1. Ga5ScN6 [Cm, No. 8]: r²SCAN+D3(BJ)-ATM average electron effective mass 0.22 m0
2. Rh2Zn2InScO8 [C2/m, No. 12]: DFT (PBEsol) directional harmonic mean hole mass ⟨1/mh*⟩⁻¹ 1.670 m0, Voigt–Reuss–Hill shear modulus 55.89 GPa, modulus of elasticity (Hill average) 151.2 GPa, highest Γ-point phonon frequency of the simulation cell 625.7 cm^-1, ΔE_mix vs. Imma ScZnRhO4 and Imma InZnRhO4 2.302 meV atom⁻¹, Poisson's ratio from the Hill-averaged bulk and shear moduli 0.352
3. HgMg2SSe2 [P3m1]: PET-MAD-S 1.6 (machine-learned potential) elastic tensor component C44 16.03 GPa, Poisson's ratio from the Hill-averaged bulk and shear moduli 0.347, longitudinal wave velocity of the polycrystalline aggregate 3.962 km/s, isotropic aggregate VS 1.918 km/s, Debye temperature from elastic constants 216.0 K
4. Pt2NbSe3Te3 [P3m1, No. 156]: DFT-LDA N(E) within ~0.2 eV of EF 0.436 states/eV per atom
5. V2ZnO6 [Amm2, No. 38]: HSE06+BSE electron–hole binding energy of the lowest direct excitonic state 1.326 eV, lowest optically allowed excitonic transition energy 2.230 eV
6. CdO [Pm-3m]: hybrid DFT (HSE06) (remark: doubtful: it includes the strain energy of another functional's geometry) total energy per atom referenced to the wurtzite (B4) structure 436.1 meV atom⁻¹
7. Pd2Cu2Co [P3m1, No. 156], external pressure of 16 GPa: PBEsol+DMFT largest long-lived d-shell local moment in the paramagnetic state 1.802 μ_B, max. instantaneous d moment 1.931 μ_B
8. TaMo2TiSi4 [Pmm2, No. 25]: DFT (r2SCAN) N(E) within ~0.2 eV of EF 0.447 states/eV per atom
9. InSiTe3 [P-31m, No. 162], -2.4% axial strain in the [1-100] direction: r²SCAN+D3(BJ) E(ε) − E(0) 4.357 meV atom⁻¹, σ (uniaxial, tension positive) -1.910 GPa
10. ZnAgCaSi2 [I-4m2, No. 119]: PET-OMat-S (machine-learned potential) ΔHf -0.31 eV/atom
11. RbKCaH4 [I4mm], +1.8% shear strain between [001] and [100]: DFT (PBEsol) E(ε) − E(0) 0.232 meV atom⁻¹, shear stress 0.209 GPa
12. AlInMgO4 [Imma, No. 74]: DFT (r2SCAN) lowest zone-centre optic mode frequency (negative when imaginary) 109.2 cm^-1, average κL at 300 K 16.75 W/(m·K), average κL at 300 K (isotopically pure) 16.84 W/(m·K)
13. GeSi2 [Imma], at 4 GPa: DFT (r2SCAN) lowest zone-centre optic mode frequency (negative when imaginary) 102.3 cm^-1, average κL at 300 K 57.56 W/(m·K), average κL at 300 K (isotopically pure) 64.90 W/(m·K)
14. Nb5Ti [C2/m, No. 12]: hybrid DFT (HSE06) (remark: without LO-TO splitting) highest phonon wavenumber at q = 0 (without LO–TO splitting) 206 cm^-1
15. Cr3N [P6322, No. 182]: PET-OMat-S (machine-learned potential) (remark: without LO-TO splitting) highest phonon wavenumber at q = 0 (without LO–TO splitting) 645 cm^-1
16. 2H-CuYO2, -0.8% axial strain in the [0001] direction: DFT (r2SCAN) V/N 15.3 Å^3/atom
17. ordered Si0.5Sn0.5 [Fmmm, No. 69], ε_biax = +1.6% in the (010) plane: GFN1-xTB (tight binding) (remark: doubtful: it relaxed to a cell whose proportions differ from the given one's by over 8%) V/N 28.2 Å^3/atom
18. B2NP [P-4m2, No. 115], ε_biax = +1% in the (001) plane: hybrid DFT (HSE06) theoretical band-gap energy 1.47 eV
19. KNaTl2I4 [P2/m], +3% uniaxial strain along [100], other dimensions held: DFT (PBEsol) lowest zone-centre optic mode frequency (negative when imaginary) 21.86 cm^-1, average ε∞ 4.288, orientationally averaged refractive index in the long-wavelength limit 2.071
20. Ga3AlP3Sb [R3m], on the lattice of Ga3AlP3As: DFT (PBEsol) lowest zone-centre optic mode frequency (negative when imaginary) 37.79 cm^-1
21. SnCdS2 [P4/mmm, No. 123], at the lattice parameters of CdPbS2: HSEsol lowest zone-centre optic mode frequency (negative when imaginary) -61.83 cm^-1
22. GaAl3N3P [Cm], -1.5% biaxial strain in the (010) plane: DFT (r2SCAN) V/N 12.6 Å^3/atom
23. Cd3MgTe2S2 [Fmm2, No. 42]: r²SCAN+rVV10+SOC V/N 29.0 Å^3/atom
24. SnLi2GeSe2S2 [Cm, No. 8]: SevenNet-l3i5 (machine-learned potential) compression modulus 20 GPa